MgIrRuCoC in Pmm2, 4 + 4 superlattice by GGA-PBEsol => ΔE_f -0.03 eV per atom
Fe3Co3Pt2 in P21/m, 2 + 2 superlattice by r²SCAN (remark: doubtful: it includes the strain energy of another functional's geometry) => ΔE_f -0.08 eV per atom
YGaSiGe in P4/mmm, 1 + 1 superlattice by r²SCAN => ΔE_f -0.36 eV per atom
TiFeIrAl in F-43m by RPA@r²SCAN => ΔE_f -0.82 eV per atom